MACE-MPA-0 (machine-learned potential) run on CdCoC4N4Se4 (space group I-4) (remark: doubtful: it relaxed to a cell whose proportions differ from the given one's by over 8%) finished: GH = 2.69 GPa, VRH Young's modulus = 6.48 GPa, elastic constant C11 = 18.59 GPa, elastic constant C12 = -0.58 GPa, elastic constant C13 = 2.16 GPa, elastic constant C33 = 2.17 GPa
hybrid DFT (HSE06) run on trigonal Cu4Co3Fe3 (space group P3m1, No. 156) finished: near-Fermi-level density of states (DOS, window half-width ≈ 0.2 eV) = 0.362 states/eV per atom, spin polarization ratio near the Fermi energy = -34.68 %, largest atomic spin magnetic moment = 3.183 μ_B
DFT (r2SCAN) run on orthorhombic CdAlLi6Ca8 (space group Cmmm, No. 65) finished: heat of formation = -0.09 eV per atom
DFT-LDA run on trigonal W3NbSe5Te3 (space group P3m1, No. 156), +1.5% uniaxial strain along [0001] finished: near-Fermi-level density of states (DOS, window half-width ≈ 0.4 eV) = 0.273 states/eV per atom